Computed values

Within PBEsol on r2SCAN+rVV10 geometries, a slab model of the orthorhombic Pca21 ZrO2 (011) surface (free-standing, 8 cation layers) (polar axis c, at +1.5% biaxial strain, with 1 × (OH⁻ added on the positive face and H⁺ added on the negative face) per 39 Å² cell) (remark: not checked against measurements; sensitive to the arrangement of H) is found to have a vacuum level at the polarization's positive face minus that at its negative face of 1.23 eV.

Within r2SCAN+rVV10, a slab model of the orthorhombic Pca21 Hf0.5Zr0.5O2 (001) surface (free-standing, 6 cation layers) (polar axis c, Hf and Zr in alternate planes, with 2 NH3 taken up on each face per 26 Å² cell, faces named by its polarization as cut) (remark: not checked against measurements; the film left that phase as it relaxed, and what it became depends on the search; sensitive to the arrangement of H) is found to have a vacuum level at the polarization's positive face minus that at its negative face of -1.17 eV.